Relaxed structures from a DFT study of an adlayer of C2H4 on Ir(100)

They can include metastable forms and reference structures, such as a clean host or a free molecule. Learned potentials proposed many of the starting structures, and made any amorphous part.

A slab (C2H4Ir80), relaxed in rev-vdW-DF2 with the first 48 atoms held:
86
Lattice="10.9144 0 0 0 10.9144 0 0 0 25" pbc="T T F"
Ir 0 0 6
Ir 2.729 0 6
Ir 5.457 0 6
Ir 8.186 0 6
Ir 0 2.729 6
Ir 2.729 2.729 6
Ir 5.457 2.729 6
Ir 8.186 2.729 6
Ir 0 5.457 6
Ir 2.729 5.457 6
Ir 5.457 5.457 6
Ir 8.186 5.457 6
Ir 0 8.186 6
Ir 2.729 8.186 6
Ir 5.457 8.186 6
Ir 8.186 8.186 6
Ir 1.364 1.364 7.929
Ir 4.093 1.364 7.929
Ir 6.822 1.364 7.929
Ir 9.55 1.364 7.929
Ir 1.364 4.093 7.929
Ir 4.093 4.093 7.929
Ir 6.822 4.093 7.929
Ir 9.55 4.093 7.929
Ir 1.364 6.822 7.929
Ir 4.093 6.822 7.929
Ir 6.822 6.822 7.929
Ir 9.55 6.822 7.929
Ir 1.364 9.55 7.929
Ir 4.093 9.55 7.929
Ir 6.822 9.55 7.929
Ir 9.55 9.55 7.929
Ir 0 0 9.859
Ir 2.729 0 9.859
Ir 5.457 0 9.859
Ir 8.186 0 9.859
Ir 0 2.729 9.859
Ir 2.729 2.729 9.859
Ir 5.457 2.729 9.859
Ir 8.186 2.729 9.859
Ir 0 5.457 9.859
Ir 2.729 5.457 9.859
Ir 5.457 5.457 9.859
Ir 8.186 5.457 9.859
Ir 0 8.186 9.859
Ir 2.729 8.186 9.859
Ir 5.457 8.186 9.859
Ir 8.186 8.186 9.859
Ir 1.36 1.359 11.835
Ir 4.093 1.365 11.82
Ir 6.826 1.359 11.835
Ir 9.55 1.366 11.829
Ir 1.369 4.092 11.813
Ir 4.093 4.095 11.816
Ir 6.817 4.092 11.813
Ir 9.55 4.095 11.811
Ir 1.369 6.823 11.813
Ir 4.093 6.819 11.816
Ir 6.817 6.823 11.813
Ir 9.55 6.82 11.811
Ir 4.093 9.55 11.82
Ir 9.55 9.548 11.829
Ir 1.36 9.555 11.835
Ir 6.826 9.555 11.835
Ir 2.74 0 13.647
Ir 5.445 0 13.647
Ir 2.73 2.732 13.64
Ir 5.455 2.732 13.64
Ir 0.002 2.752 13.634
Ir 8.183 2.752 13.634
Ir 0.001 5.457 13.635
Ir 2.727 5.457 13.639
Ir 5.458 5.457 13.639
Ir 8.185 5.457 13.635
Ir 0.002 8.163 13.634
Ir 2.73 8.183 13.64
Ir 5.455 8.183 13.64
Ir 8.183 8.163 13.634
Ir 8.205 0 13.697
Ir 10.895 0 13.698
C 8.805 -0.001 15.758
C 10.291 -0.001 15.759
H 8.347 0.906 16.176
H 10.748 0.906 16.178
H 8.347 10.006 16.176
H 10.747 10.006 16.176

A slab (C2H4Ir80), relaxed in rev-vdW-DF2 with the first 48 atoms held:
86
Lattice="10.9144 0 0 0 10.9144 0 0 0 25" pbc="T T F"
Ir 0 0 6
Ir 2.729 0 6
Ir 5.457 0 6
Ir 8.186 0 6
Ir 0 2.729 6
Ir 2.729 2.729 6
Ir 5.457 2.729 6
Ir 8.186 2.729 6
Ir 0 5.457 6
Ir 2.729 5.457 6
Ir 5.457 5.457 6
Ir 8.186 5.457 6
Ir 0 8.186 6
Ir 2.729 8.186 6
Ir 5.457 8.186 6
Ir 8.186 8.186 6
Ir 1.364 1.364 7.929
Ir 4.093 1.364 7.929
Ir 6.822 1.364 7.929
Ir 9.55 1.364 7.929
Ir 1.364 4.093 7.929
Ir 4.093 4.093 7.929
Ir 6.822 4.093 7.929
Ir 9.55 4.093 7.929
Ir 1.364 6.822 7.929
Ir 4.093 6.822 7.929
Ir 6.822 6.822 7.929
Ir 9.55 6.822 7.929
Ir 1.364 9.55 7.929
Ir 4.093 9.55 7.929
Ir 6.822 9.55 7.929
Ir 9.55 9.55 7.929
Ir 0 0 9.859
Ir 2.729 0 9.859
Ir 5.457 0 9.859
Ir 8.186 0 9.859
Ir 0 2.729 9.859
Ir 2.729 2.729 9.859
Ir 5.457 2.729 9.859
Ir 8.186 2.729 9.859
Ir 0 5.457 9.859
Ir 2.729 5.457 9.859
Ir 5.457 5.457 9.859
Ir 8.186 5.457 9.859
Ir 0 8.186 9.859
Ir 2.729 8.186 9.859
Ir 5.457 8.186 9.859
Ir 8.186 8.186 9.859
Ir 1.365 1.364 11.82
Ir 4.095 1.364 11.816
Ir 6.819 1.364 11.816
Ir 9.55 1.364 11.82
Ir 1.359 4.097 11.835
Ir 4.092 4.088 11.813
Ir 6.823 4.088 11.813
Ir 9.555 4.097 11.835
Ir 1.366 6.822 11.829
Ir 4.095 6.822 11.811
Ir 6.82 6.822 11.81
Ir 9.548 6.822 11.829
Ir 1.359 9.546 11.835
Ir 9.555 9.546 11.835
Ir 4.092 9.555 11.813
Ir 6.823 9.555 11.813
Ir 0 0.012 13.647
Ir 2.732 0.002 13.64
Ir 8.183 0.002 13.64
Ir 0 2.716 13.647
Ir 2.732 2.727 13.64
Ir 5.457 2.73 13.639
Ir 8.183 2.727 13.64
Ir 2.752 5.455 13.634
Ir 5.457 5.456 13.635
Ir 8.163 5.455 13.634
Ir 2.752 8.188 13.634
Ir 5.457 8.187 13.635
Ir 8.162 8.188 13.634
Ir 5.457 10.913 13.639
Ir 0 5.477 13.697
Ir 0 8.167 13.697
C 0.003 6.079 15.758
C 10.912 7.566 15.758
H 0.913 5.626 16.174
H 10.012 5.619 16.178
H 0.902 8.026 16.178
H 10.002 8.019 16.175

A slab (C2H4Ir80), relaxed in rev-vdW-DF2 with the first 48 atoms held:
86
Lattice="10.9144 0 0 0 10.9144 0 0 0 25" pbc="T T F"
Ir 0 0 6
Ir 2.729 0 6
Ir 5.457 0 6
Ir 8.186 0 6
Ir 0 2.729 6
Ir 2.729 2.729 6
Ir 5.457 2.729 6
Ir 8.186 2.729 6
Ir 0 5.457 6
Ir 2.729 5.457 6
Ir 5.457 5.457 6
Ir 8.186 5.457 6
Ir 0 8.186 6
Ir 2.729 8.186 6
Ir 5.457 8.186 6
Ir 8.186 8.186 6
Ir 1.364 1.364 7.929
Ir 4.093 1.364 7.929
Ir 6.822 1.364 7.929
Ir 9.55 1.364 7.929
Ir 1.364 4.093 7.929
Ir 4.093 4.093 7.929
Ir 6.822 4.093 7.929
Ir 9.55 4.093 7.929
Ir 1.364 6.822 7.929
Ir 4.093 6.822 7.929
Ir 6.822 6.822 7.929
Ir 9.55 6.822 7.929
Ir 1.364 9.55 7.929
Ir 4.093 9.55 7.929
Ir 6.822 9.55 7.929
Ir 9.55 9.55 7.929
Ir 0 0 9.859
Ir 2.729 0 9.859
Ir 5.457 0 9.859
Ir 8.186 0 9.859
Ir 0 2.729 9.859
Ir 2.729 2.729 9.859
Ir 5.457 2.729 9.859
Ir 8.186 2.729 9.859
Ir 0 5.457 9.859
Ir 2.729 5.457 9.859
Ir 5.457 5.457 9.859
Ir 8.186 5.457 9.859
Ir 0 8.186 9.859
Ir 2.729 8.186 9.859
Ir 5.457 8.186 9.859
Ir 8.186 8.186 9.859
Ir 1.365 1.359 11.817
Ir 4.095 1.367 11.814
Ir 6.819 1.367 11.814
Ir 9.55 1.359 11.817
Ir 1.365 4.098 11.817
Ir 4.095 4.09 11.814
Ir 6.819 4.09 11.814
Ir 9.55 4.098 11.817
Ir 1.356 6.83 11.838
Ir 4.09 6.82 11.813
Ir 6.824 6.819 11.813
Ir 9.558 6.83 11.838
Ir 1.356 9.542 11.838
Ir 9.558 9.542 11.838
Ir 4.09 9.552 11.813
Ir 6.824 9.552 11.813
Ir 0 0.029 13.639
Ir 2.736 0.002 13.636
Ir 8.178 0.002 13.636
Ir 0 2.729 13.633
Ir 2.728 2.729 13.639
Ir 5.457 2.729 13.637
Ir 8.186 2.729 13.639
Ir 0 5.429 13.639
Ir 2.736 5.455 13.636
Ir 5.457 5.459 13.636
Ir 8.178 5.455 13.636
Ir 2.755 8.186 13.635
Ir 5.457 8.186 13.633
Ir 8.158 8.186 13.635
Ir 5.457 10.913 13.636
Ir 0 8.185 13.803
C 0 7.477 15.894
C 10.91 8.9 15.893
H 0.925 6.95 16.137
H 9.993 6.944 16.136
H 0.917 9.434 16.135
H 9.985 9.428 16.134

A slab (C2H4Ir80), relaxed in rev-vdW-DF2 with the first 48 atoms held:
86
Lattice="10.9144 0 0 0 10.9144 0 0 0 25" pbc="T T F"
Ir 0 0 6
Ir 2.729 0 6
Ir 5.457 0 6
Ir 8.186 0 6
Ir 0 2.729 6
Ir 2.729 2.729 6
Ir 5.457 2.729 6
Ir 8.186 2.729 6
Ir 0 5.457 6
Ir 2.729 5.457 6
Ir 5.457 5.457 6
Ir 8.186 5.457 6
Ir 0 8.186 6
Ir 2.729 8.186 6
Ir 5.457 8.186 6
Ir 8.186 8.186 6
Ir 1.364 1.364 7.929
Ir 4.093 1.364 7.929
Ir 6.822 1.364 7.929
Ir 9.55 1.364 7.929
Ir 1.364 4.093 7.929
Ir 4.093 4.093 7.929
Ir 6.822 4.093 7.929
Ir 9.55 4.093 7.929
Ir 1.364 6.822 7.929
Ir 4.093 6.822 7.929
Ir 6.822 6.822 7.929
Ir 9.55 6.822 7.929
Ir 1.364 9.55 7.929
Ir 4.093 9.55 7.929
Ir 6.822 9.55 7.929
Ir 9.55 9.55 7.929
Ir 0 0 9.859
Ir 2.729 0 9.859
Ir 5.457 0 9.859
Ir 8.186 0 9.859
Ir 0 2.729 9.859
Ir 2.729 2.729 9.859
Ir 5.457 2.729 9.859
Ir 8.186 2.729 9.859
Ir 0 5.457 9.859
Ir 2.729 5.457 9.859
Ir 5.457 5.457 9.859
Ir 8.186 5.457 9.859
Ir 0 8.186 9.859
Ir 2.729 8.186 9.859
Ir 5.457 8.186 9.859
Ir 8.186 8.186 9.859
Ir 1.37 1.365 11.815
Ir 4.094 1.365 11.842
Ir 6.823 1.365 11.825
Ir 9.552 1.365 11.811
Ir 1.383 4.082 11.831
Ir 4.094 4.095 11.825
Ir 6.808 4.08 11.835
Ir 9.549 4.094 11.813
Ir 1.359 6.816 11.81
Ir 4.093 6.824 11.811
Ir 6.822 6.821 11.813
Ir 9.547 6.818 11.818
Ir 1.358 9.543 11.803
Ir 9.545 9.545 11.81
Ir 4.093 9.555 11.815
Ir 6.81 9.569 11.831
Ir 8.21 2.729 13.634
Ir 10.905 2.726 13.636
Ir 2.724 5.479 13.637
Ir 5.457 5.481 13.634
Ir 8.188 5.459 13.642
Ir 10.912 5.457 13.637
Ir 2.724 8.183 13.634
Ir 5.455 8.176 13.636
Ir 8.185 8.184 13.637
Ir 10.912 8.184 13.634
Ir 2.696 10.882 13.623
Ir 8.208 10.91 13.637
Ir 10.912 10.91 13.634
Ir 2.672 2.735 13.698
Ir 5.463 10.858 13.698
Ir 5.505 2.776 13.751
C 5.336 1.578 15.532
C 4.306 2.608 15.531
H 4.94 0.509 15.578
H 3.236 2.214 15.577
H 6.212 1.699 16.17
H 4.428 3.486 16.169

A slab (C2H4Ir80), relaxed in rev-vdW-DF2 with the first 48 atoms held:
86
Lattice="10.9144 0 0 0 10.9144 0 0 0 25" pbc="T T F"
Ir 0 0 6
Ir 2.729 0 6
Ir 5.457 0 6
Ir 8.186 0 6
Ir 0 2.729 6
Ir 2.729 2.729 6
Ir 5.457 2.729 6
Ir 8.186 2.729 6
Ir 0 5.457 6
Ir 2.729 5.457 6
Ir 5.457 5.457 6
Ir 8.186 5.457 6
Ir 0 8.186 6
Ir 2.729 8.186 6
Ir 5.457 8.186 6
Ir 8.186 8.186 6
Ir 1.364 1.364 7.929
Ir 4.093 1.364 7.929
Ir 6.822 1.364 7.929
Ir 9.55 1.364 7.929
Ir 1.364 4.093 7.929
Ir 4.093 4.093 7.929
Ir 6.822 4.093 7.929
Ir 9.55 4.093 7.929
Ir 1.364 6.822 7.929
Ir 4.093 6.822 7.929
Ir 6.822 6.822 7.929
Ir 9.55 6.822 7.929
Ir 1.364 9.55 7.929
Ir 4.093 9.55 7.929
Ir 6.822 9.55 7.929
Ir 9.55 9.55 7.929
Ir 0 0 9.859
Ir 2.729 0 9.859
Ir 5.457 0 9.859
Ir 8.186 0 9.859
Ir 0 2.729 9.859
Ir 2.729 2.729 9.859
Ir 5.457 2.729 9.859
Ir 8.186 2.729 9.859
Ir 0 5.457 9.859
Ir 2.729 5.457 9.859
Ir 5.457 5.457 9.859
Ir 8.186 5.457 9.859
Ir 0 8.186 9.859
Ir 2.729 8.186 9.859
Ir 5.457 8.186 9.859
Ir 8.186 8.186 9.859
Ir 1.362 1.366 11.818
Ir 4.104 1.378 11.827
Ir 6.83 1.362 11.82
Ir 9.551 1.364 11.818
Ir 1.359 4.093 11.82
Ir 4.095 4.093 11.828
Ir 6.813 4.093 11.826
Ir 9.542 4.093 11.821
Ir 1.362 6.82 11.818
Ir 4.104 6.808 11.827
Ir 6.83 6.824 11.82
Ir 9.551 6.822 11.818
Ir 1.362 9.55 11.816
Ir 4.086 9.55 11.807
Ir 6.822 9.55 11.811
Ir 9.55 9.55 11.812
Ir 2.71 2.726 13.64
Ir 10.908 2.727 13.64
Ir 2.71 5.46 13.64
Ir 10.907 5.459 13.64
Ir 2.725 8.19 13.639
Ir 5.455 8.207 13.631
Ir 8.189 8.196 13.638
Ir 10.912 8.188 13.638
Ir 2.725 10.911 13.639
Ir 5.455 10.893 13.631
Ir 8.189 10.904 13.638
Ir 10.912 10.912 13.638
Ir 5.407 2.67 13.705
Ir 8.187 2.73 13.694
Ir 5.407 5.516 13.705
Ir 8.187 5.456 13.695
C 6.989 3.342 15.338
C 6.988 4.843 15.337
H 5.872 2.919 15.48
H 5.871 5.265 15.48
H 7.445 2.847 16.211
H 7.443 5.338 16.212

A slab (C4H8Ir80), relaxed in rev-vdW-DF2 with the first 48 atoms held:
92
Lattice="10.9144 0 0 0 10.9144 0 0 0 25" pbc="T T F"
Ir 0 0 6
Ir 2.729 0 6
Ir 5.457 0 6
Ir 8.186 0 6
Ir 0 2.729 6
Ir 2.729 2.729 6
Ir 5.457 2.729 6
Ir 8.186 2.729 6
Ir 0 5.457 6
Ir 2.729 5.457 6
Ir 5.457 5.457 6
Ir 8.186 5.457 6
Ir 0 8.186 6
Ir 2.729 8.186 6
Ir 5.457 8.186 6
Ir 8.186 8.186 6
Ir 1.364 1.364 7.929
Ir 4.093 1.364 7.929
Ir 6.822 1.364 7.929
Ir 9.55 1.364 7.929
Ir 1.364 4.093 7.929
Ir 4.093 4.093 7.929
Ir 6.822 4.093 7.929
Ir 9.55 4.093 7.929
Ir 1.364 6.822 7.929
Ir 4.093 6.822 7.929
Ir 6.822 6.822 7.929
Ir 9.55 6.822 7.929
Ir 1.364 9.55 7.929
Ir 4.093 9.55 7.929
Ir 6.822 9.55 7.929
Ir 9.55 9.55 7.929
Ir 0 0 9.859
Ir 2.729 0 9.859
Ir 5.457 0 9.859
Ir 8.186 0 9.859
Ir 0 2.729 9.859
Ir 2.729 2.729 9.859
Ir 5.457 2.729 9.859
Ir 8.186 2.729 9.859
Ir 0 5.457 9.859
Ir 2.729 5.457 9.859
Ir 5.457 5.457 9.859
Ir 8.186 5.457 9.859
Ir 0 8.186 9.859
Ir 2.729 8.186 9.859
Ir 5.457 8.186 9.859
Ir 8.186 8.186 9.859
Ir 1.364 1.36 11.806
Ir 4.093 1.365 11.805
Ir 6.822 1.36 11.806
Ir 9.55 1.365 11.805
Ir 1.364 4.09 11.828
Ir 6.822 4.09 11.828
Ir 1.364 6.824 11.828
Ir 6.822 6.824 11.828
Ir 4.093 9.55 11.805
Ir 9.55 9.55 11.805
Ir 1.364 9.555 11.806
Ir 6.822 9.555 11.806
Ir 4.093 4.104 11.853
Ir 9.55 4.104 11.853
Ir 4.093 6.81 11.853
Ir 9.55 6.81 11.853
Ir 2.731 0 13.634
Ir 5.455 0 13.634
Ir 8.188 0 13.634
Ir 10.912 0 13.634
Ir 0 2.7 13.633
Ir 2.729 2.7 13.633
Ir 5.457 2.7 13.633
Ir 8.186 2.7 13.633
Ir 0 8.214 13.633
Ir 2.729 8.214 13.633
Ir 5.457 8.214 13.633
Ir 8.186 8.214 13.633
Ir 0.033 5.457 13.7
Ir 2.695 5.457 13.7
Ir 5.49 5.457 13.7
Ir 8.153 5.457 13.7
C 0.62 5.458 15.764
C 2.108 5.455 15.764
C 6.078 5.459 15.764
C 7.566 5.455 15.764
H 2.561 4.546 16.183
H 8.018 4.544 16.182
H 0.163 4.551 16.185
H 5.62 4.553 16.185
H 0.167 6.368 16.183
H 2.565 6.362 16.185
H 5.626 6.37 16.182
H 8.024 6.361 16.185

A slab (C4H8Ir80), relaxed in rev-vdW-DF2 with the first 48 atoms held:
92
Lattice="10.9144 0 0 0 10.9144 0 0 0 25" pbc="T T F"
Ir 0 0 6
Ir 2.729 0 6
Ir 5.457 0 6
Ir 8.186 0 6
Ir 0 2.729 6
Ir 2.729 2.729 6
Ir 5.457 2.729 6
Ir 8.186 2.729 6
Ir 0 5.457 6
Ir 2.729 5.457 6
Ir 5.457 5.457 6
Ir 8.186 5.457 6
Ir 0 8.186 6
Ir 2.729 8.186 6
Ir 5.457 8.186 6
Ir 8.186 8.186 6
Ir 1.364 1.364 7.929
Ir 4.093 1.364 7.929
Ir 6.822 1.364 7.929
Ir 9.55 1.364 7.929
Ir 1.364 4.093 7.929
Ir 4.093 4.093 7.929
Ir 6.822 4.093 7.929
Ir 9.55 4.093 7.929
Ir 1.364 6.822 7.929
Ir 4.093 6.822 7.929
Ir 6.822 6.822 7.929
Ir 9.55 6.822 7.929
Ir 1.364 9.55 7.929
Ir 4.093 9.55 7.929
Ir 6.822 9.55 7.929
Ir 9.55 9.55 7.929
Ir 0 0 9.859
Ir 2.729 0 9.859
Ir 5.457 0 9.859
Ir 8.186 0 9.859
Ir 0 2.729 9.859
Ir 2.729 2.729 9.859
Ir 5.457 2.729 9.859
Ir 8.186 2.729 9.859
Ir 0 5.457 9.859
Ir 2.729 5.457 9.859
Ir 5.457 5.457 9.859
Ir 8.186 5.457 9.859
Ir 0 8.186 9.859
Ir 2.729 8.186 9.859
Ir 5.457 8.186 9.859
Ir 8.186 8.186 9.859
Ir 1.37 1.362 11.805
Ir 4.091 1.365 11.807
Ir 6.816 1.363 11.824
Ir 9.551 1.366 11.821
Ir 1.37 4.098 11.805
Ir 4.093 4.095 11.808
Ir 6.821 4.09 11.826
Ir 9.546 4.087 11.823
Ir 1.362 6.828 11.831
Ir 4.09 6.822 11.816
Ir 6.825 6.826 11.834
Ir 9.551 6.819 11.828
Ir 1.359 9.54 11.828
Ir 4.094 9.545 11.812
Ir 9.544 9.556 11.844
Ir 6.834 9.55 11.854
Ir 0.025 0.021 13.627
Ir 2.731 0.001 13.634
Ir 5.432 0.001 13.634
Ir 0.025 2.733 13.628
Ir 2.728 2.73 13.633
Ir 5.435 2.732 13.631
Ir 0.008 5.435 13.632
Ir 8.183 5.443 13.636
Ir 2.73 5.453 13.638
Ir 5.451 5.455 13.639
Ir 2.74 8.186 13.646
Ir 5.441 8.183 13.647
Ir 8.185 0.042 13.694
Ir 8.185 2.714 13.691
Ir 8.204 8.165 13.704
Ir 10.898 8.184 13.7
C 8.187 0.652 15.752
C 8.19 2.14 15.755
C 8.808 8.043 15.759
C 10.289 8.19 15.757
H 8.459 7.063 16.112
H 7.278 0.201 16.175
H 9.096 0.204 16.178
H 7.286 2.598 16.179
H 9.1 2.594 16.171
H 10.837 7.348 16.203
H 10.649 9.149 16.156
H 8.256 8.854 16.251

A slab (C4H8Ir80), relaxed in rev-vdW-DF2 with the first 48 atoms held:
92
Lattice="10.9144 0 0 0 10.9144 0 0 0 25" pbc="T T F"
Ir 0 0 6
Ir 2.729 0 6
Ir 5.457 0 6
Ir 8.186 0 6
Ir 0 2.729 6
Ir 2.729 2.729 6
Ir 5.457 2.729 6
Ir 8.186 2.729 6
Ir 0 5.457 6
Ir 2.729 5.457 6
Ir 5.457 5.457 6
Ir 8.186 5.457 6
Ir 0 8.186 6
Ir 2.729 8.186 6
Ir 5.457 8.186 6
Ir 8.186 8.186 6
Ir 1.364 1.364 7.929
Ir 4.093 1.364 7.929
Ir 6.822 1.364 7.929
Ir 9.55 1.364 7.929
Ir 1.364 4.093 7.929
Ir 4.093 4.093 7.929
Ir 6.822 4.093 7.929
Ir 9.55 4.093 7.929
Ir 1.364 6.822 7.929
Ir 4.093 6.822 7.929
Ir 6.822 6.822 7.929
Ir 9.55 6.822 7.929
Ir 1.364 9.55 7.929
Ir 4.093 9.55 7.929
Ir 6.822 9.55 7.929
Ir 9.55 9.55 7.929
Ir 0 0 9.859
Ir 2.729 0 9.859
Ir 5.457 0 9.859
Ir 8.186 0 9.859
Ir 0 2.729 9.859
Ir 2.729 2.729 9.859
Ir 5.457 2.729 9.859
Ir 8.186 2.729 9.859
Ir 0 5.457 9.859
Ir 2.729 5.457 9.859
Ir 5.457 5.457 9.859
Ir 8.186 5.457 9.859
Ir 0 8.186 9.859
Ir 2.729 8.186 9.859
Ir 5.457 8.186 9.859
Ir 8.186 8.186 9.859
Ir 1.364 1.367 11.826
Ir 4.084 1.358 11.827
Ir 6.822 1.367 11.81
Ir 9.559 1.358 11.827
Ir 1.364 4.092 11.807
Ir 4.093 4.093 11.806
Ir 6.822 4.094 11.807
Ir 9.55 4.093 11.807
Ir 1.364 6.819 11.81
Ir 4.102 6.827 11.827
Ir 6.822 6.818 11.826
Ir 9.541 6.827 11.827
Ir 1.364 9.548 11.83
Ir 4.093 9.55 11.847
Ir 6.822 9.552 11.83
Ir 9.55 9.55 11.847
Ir 5.466 0.025 13.64
Ir 8.177 0.024 13.64
Ir 5.457 2.732 13.634
Ir 8.186 2.732 13.634
Ir 2.732 2.751 13.632
Ir 10.911 2.751 13.632
Ir 5.454 5.435 13.632
Ir 8.189 5.435 13.632
Ir 0 5.454 13.634
Ir 2.729 5.454 13.634
Ir 0.009 8.161 13.64
Ir 2.72 8.161 13.64
Ir 0.02 0.001 13.698
Ir 2.709 0.001 13.698
Ir 5.477 8.185 13.698
Ir 8.166 8.185 13.698
C 6.078 8.194 15.759
C 7.566 8.194 15.759
C 0.62 10.908 15.759
C 2.108 10.905 15.758
H 0.167 0.901 16.18
H 2.564 0.896 16.182
H 5.623 7.288 16.181
H 8.021 7.287 16.18
H 5.624 9.104 16.177
H 8.02 9.102 16.178
H 0.165 9.999 16.178
H 2.56 9.995 16.177

A slab (C4H8Ir80), relaxed in rev-vdW-DF2 with the first 48 atoms held:
92
Lattice="10.9144 0 0 0 10.9144 0 0 0 25" pbc="T T F"
Ir 0 0 6
Ir 2.729 0 6
Ir 5.457 0 6
Ir 8.186 0 6
Ir 0 2.729 6
Ir 2.729 2.729 6
Ir 5.457 2.729 6
Ir 8.186 2.729 6
Ir 0 5.457 6
Ir 2.729 5.457 6
Ir 5.457 5.457 6
Ir 8.186 5.457 6
Ir 0 8.186 6
Ir 2.729 8.186 6
Ir 5.457 8.186 6
Ir 8.186 8.186 6
Ir 1.364 1.364 7.929
Ir 4.093 1.364 7.929
Ir 6.822 1.364 7.929
Ir 9.55 1.364 7.929
Ir 1.364 4.093 7.929
Ir 4.093 4.093 7.929
Ir 6.822 4.093 7.929
Ir 9.55 4.093 7.929
Ir 1.364 6.822 7.929
Ir 4.093 6.822 7.929
Ir 6.822 6.822 7.929
Ir 9.55 6.822 7.929
Ir 1.364 9.55 7.929
Ir 4.093 9.55 7.929
Ir 6.822 9.55 7.929
Ir 9.55 9.55 7.929
Ir 0 0 9.859
Ir 2.729 0 9.859
Ir 5.457 0 9.859
Ir 8.186 0 9.859
Ir 0 2.729 9.859
Ir 2.729 2.729 9.859
Ir 5.457 2.729 9.859
Ir 8.186 2.729 9.859
Ir 0 5.457 9.859
Ir 2.729 5.457 9.859
Ir 5.457 5.457 9.859
Ir 8.186 5.457 9.859
Ir 0 8.186 9.859
Ir 2.729 8.186 9.859
Ir 5.457 8.186 9.859
Ir 8.186 8.186 9.859
Ir 1.361 1.369 11.83
Ir 4.089 1.367 11.814
Ir 6.827 1.371 11.825
Ir 9.555 1.364 11.822
Ir 1.359 4.088 11.836
Ir 4.098 4.098 11.835
Ir 6.828 4.089 11.845
Ir 9.543 4.097 11.845
Ir 1.368 6.819 11.814
Ir 4.096 6.817 11.83
Ir 6.816 6.822 11.822
Ir 9.545 6.815 11.825
Ir 4.087 9.548 11.806
Ir 9.555 9.547 11.802
Ir 1.371 9.552 11.806
Ir 6.817 9.553 11.802
Ir 2.738 2.725 13.647
Ir 5.444 2.707 13.642
Ir 0.013 5.479 13.642
Ir 2.719 5.461 13.647
Ir 0.005 8.191 13.633
Ir 2.726 8.189 13.637
Ir 5.452 8.211 13.629
Ir 8.189 8.21 13.623
Ir 0.005 10.889 13.629
Ir 2.731 10.911 13.637
Ir 5.452 10.909 13.633
Ir 8.183 10.891 13.623
Ir 8.205 2.693 13.698
Ir 10.897 2.723 13.7
Ir 5.474 5.463 13.7
Ir 8.166 5.493 13.698
C 8.813 2.427 15.738
C 7.556 5.759 15.739
C 10.276 2.701 15.754
C 6.092 5.486 15.754
H 8.559 1.396 16.023
H 7.809 6.791 16.024
H 10.542 3.692 16.148
H 5.826 4.495 16.148
H 10.891 1.914 16.213
H 5.477 6.273 16.212
H 8.187 3.135 16.297
H 8.181 5.051 16.298

A slab (C6H12Ir80), relaxed in rev-vdW-DF2 with the first 48 atoms held:
98
Lattice="10.9144 0 0 0 10.9144 0 0 0 25" pbc="T T F"
Ir 0 0 6
Ir 2.729 0 6
Ir 5.457 0 6
Ir 8.186 0 6
Ir 0 2.729 6
Ir 2.729 2.729 6
Ir 5.457 2.729 6
Ir 8.186 2.729 6
Ir 0 5.457 6
Ir 2.729 5.457 6
Ir 5.457 5.457 6
Ir 8.186 5.457 6
Ir 0 8.186 6
Ir 2.729 8.186 6
Ir 5.457 8.186 6
Ir 8.186 8.186 6
Ir 1.364 1.364 7.929
Ir 4.093 1.364 7.929
Ir 6.822 1.364 7.929
Ir 9.55 1.364 7.929
Ir 1.364 4.093 7.929
Ir 4.093 4.093 7.929
Ir 6.822 4.093 7.929
Ir 9.55 4.093 7.929
Ir 1.364 6.822 7.929
Ir 4.093 6.822 7.929
Ir 6.822 6.822 7.929
Ir 9.55 6.822 7.929
Ir 1.364 9.55 7.929
Ir 4.093 9.55 7.929
Ir 6.822 9.55 7.929
Ir 9.55 9.55 7.929
Ir 0 0 9.859
Ir 2.729 0 9.859
Ir 5.457 0 9.859
Ir 8.186 0 9.859
Ir 0 2.729 9.859
Ir 2.729 2.729 9.859
Ir 5.457 2.729 9.859
Ir 8.186 2.729 9.859
Ir 0 5.457 9.859
Ir 2.729 5.457 9.859
Ir 5.457 5.457 9.859
Ir 8.186 5.457 9.859
Ir 0 8.186 9.859
Ir 2.729 8.186 9.859
Ir 5.457 8.186 9.859
Ir 8.186 8.186 9.859
Ir 4.095 1.36 11.827
Ir 6.824 1.377 11.848
Ir 9.549 1.363 11.825
Ir 4.086 4.1 11.843
Ir 6.822 4.076 11.845
Ir 9.551 4.09 11.821
Ir 1.364 6.82 11.816
Ir 4.093 6.825 11.817
Ir 6.822 6.82 11.797
Ir 9.549 6.825 11.797
Ir 1.368 9.546 11.818
Ir 4.089 9.541 11.818
Ir 6.822 9.555 11.797
Ir 9.55 9.55 11.798
Ir 1.364 1.375 11.852
Ir 1.372 4.087 11.866
Ir 5.48 5.482 13.627
Ir 8.186 5.483 13.628
Ir 10.891 5.484 13.627
Ir 5.482 8.19 13.627
Ir 8.184 8.187 13.628
Ir 10.893 8.189 13.626
Ir 2.729 10.896 13.635
Ir 5.462 10.887 13.631
Ir 8.186 10.886 13.631
Ir 10.91 10.887 13.632
Ir 2.762 2.708 13.706
Ir 5.427 2.726 13.702
Ir 8.219 2.729 13.7
Ir 10.88 2.728 13.7
Ir 2.729 5.502 13.694
Ir 2.727 8.173 13.69
C 3.351 2.596 15.766
C 4.836 2.721 15.764
C 8.807 2.73 15.763
C 10.296 2.725 15.764
C 2.727 6.111 15.752
C 2.732 7.6 15.754
H 2.988 1.623 16.126
H 8.35 1.824 16.186
H 10.748 1.815 16.183
H 5.368 1.865 16.202
H 8.355 3.641 16.181
H 10.752 3.631 16.19
H 5.21 3.671 16.171
H 1.816 5.665 16.176
H 3.633 5.66 16.183
H 1.829 8.059 16.178
H 3.643 8.051 16.172
H 2.815 3.421 16.252
